First-principles data

Calculations on Pb3O4 (space group P42/mbc) with HSE06 with spin-orbit coupling yield a difference between the direct and fundamental band gaps (HSE06+SOC) of 0.04 eV and an E_g(HSE06) − E_g(HSE06+SOC) of 0.06 eV.